First-principles data

We ran HSE06 on Cu2HgSnTe2Se2 (C2, no. 5) and found that its computed minimum direct band gap is 0.37 eV and its computed band gap including spin-orbit coupling is 0.24 eV. When MgCdSn2Sb4 (I-4, no. 82) is calculated with r2SCAN+rVV10, the theoretical density is 5.21 g/cm³, the energy relative to the most stable decomposition products is 14 meV per atom and the cohesive energy (E_coh) is 2.78 eV/atom. When the (311) surface of Zr2CuSi2 (C2/m) is calculated with r2SCAN, the γ_surf is 1.97 J m-2. When La2YO3 (P-3m1) is calculated with r2SCAN, the V/N is 16.0 Å³/atom. We ran RPBE on the (100) Cu2Ge3O8 surface (C2/m, no. 12) (remark: on (100), next to Cu and O) and found that its RPBE energy of H2 fragments coadsorbed on neighboring sites is 0.22 eV. We ran r2SCAN, Reuss's bound at 300 K on FeGaTeO6 (P-31c, no. 163) and found that its bulk modulus in the Reuss approximation at room temperature from the r2SCAN meta-GGA is 174.8 GPa. When K on Cd's site in Cd7ZnTe8 (F-43m) is calculated with the study of a defect (r2SCAN+rVV10, against HSE06's band edges, with one trapped carrier's self-interaction removed), the E_f(defect) at EF = (EV + EC)/2 for the most favorable chemical potentials is 1.50 eV and the ΔHf of the defect at EF = E_VBM + Eg/2 on its energetically preferred site, in its most favorable growth limit is 1.50 eV. When bixbyite In2O3 is calculated with HSE06, the computed minimum direct band gap is 2.60 eV and the computed band gap including spin-orbit coupling is 2.59 eV. In the lab, In2O3 (Ia-3) shows a band gap of 2.61 eV and a band gap of 2.8 eV (indirect). When Al16Ti7NbO40 (Fmm2, no. 42) is calculated with r2SCAN, the theoretical density is 3.80 g/cm³, the energy relative to the most stable decomposition products is 38 meV per atom and the cohesive energy (E_coh) is 6.54 eV/atom. When LuCuO3 (Pnma) is calculated with r2SCAN+U, the modulus of rigidity is 70 GPa and the modulus of elasticity is 183 GPa. When LN-type ZnSnO3 is calculated with r2SCAN+rVV10, the energy separation to the next conduction band at the CBM is 4.48 eV, the minimum VB1–VB2 splitting over states near the VBM is 0.00 eV, the hole effective mass in the lightest direction is 2.76 m_e, the hole effective mass in the heaviest direction is 6.23 m_e, the energy separation between the VBM and the opposite-spin valence band edge is 0.00 eV and the separation ΔE between the top valence band and the next lower band at the hole band edge is 0.00 eV. When Ca2Pd4Ge3 (Cmce, no. 64) is calculated with r2SCAN, the formation energy is -0.71 eV/atom. We ran HSE06 on Ca5Sn2As6 (Pbam, no. 55) and found that its computed minimum direct band gap is 0.90 eV. We ran r2SCAN+rVV10 on Zn3Cr3O8 (R-3m) and found that its V/N is 10.2 Å³/atom. We ran r2SCAN on La3Cr2N6 (I4/mmm) and found that its formation energy is -1.20 eV/atom. We ran HSE06 on Sc2O2S (P63/mmc, no. 194) and found that its computed energy gap is 3.18 eV. We ran HSE06 on Hf2N2S (Immm, no. 71) and found that its computed minimum direct band gap is 3.20 eV. We ran r2SCAN+rVV10 on the (100) AuSb surface (Fm-3m, no. 225) and found that its work function Φ is 4.63 eV. When gray antimony (Sb) is calculated with rev-vdW-DF2, the net spin moment is 0.00 μ_B/atom. When the Ag_i defect in Y3AlO6 (Cmc21, no. 36) is calculated with the study of a defect (r2SCAN, against HSE06's band edges), the E_f(defect) at EF = (EV + EC)/2 for the most favorable chemical potentials is 4.72 eV and the interstitial formation energy at mid-gap (elemental reference) is 4.72 eV. We ran r2SCAN+rVV10 on Sc3Hf2Sb3 (Pnma, no. 62) and found that its modulus of rigidity is 53 GPa and its modulus of elasticity is 136 GPa. We ran HSE06 on NdSmS3 (Pnma) (remark: 4f levels left out) and found that its computed energy gap is 1.51 eV. We ran r2SCAN on Cd16Be7MoO24 (Pm) and found that its modulus of rigidity is 31 GPa and its modulus of elasticity is 85 GPa. When Sc5SiTe5 (C2/m, no. 12) is calculated with PBEsol, the V/N is 25.3 Å³/atom.